Calculated properties

Compound  Symmetry  System  Theory  Remark  Result
ScNiAl₂  Cmcm, No. 63  -  DFT (r2SCAN)  -  a-axis resistivity at 300 K 12 uOhm cm; 300 K resistivity in the b direction 21 uOhm cm; ρ (I ∥ c) at 300 K 24 uOhm cm
NiCr₃(PO₄)₄  Pm, No. 6  -  r2SCAN+U and HSE06  signs depend on the cell's orientation  piezoelectric strain constant d31 0.5 pC/N; piezoelectric strain constant d32 -0.2 pC/N; piezoelectric strain constant d33 -0.5 pC/N; piezoelectric strain constant d35 2.7 pC/N
SrSn2F6  C2/c  holes  HSE06 with spin–orbit coupling  -  Seebeck coefficient at 300 K and a carrier concentration of 1e+18 cm⁻³ 697 μV/K; Seebeck coefficient at 300 K and a carrier concentration of 1e+19 cm⁻³ 499 μV/K; Seebeck coefficient at 300 K and a carrier concentration of 1e+20 cm⁻³ 302 μV/K; Seebeck coefficient at 300 K and a carrier concentration of 1e+21 cm⁻³ 115 μV/K
Y₄GeO₈  Pnma, No. 62  at 600 K  DFT (r2SCAN)  -  100 × F_cubic/F_harmonic at classical thermal displacements 20; percentage contribution of four-phonon processes to the scattering of heat-carrying phonons 26; off-diagonal contribution to lattice thermal conductivity in percent 39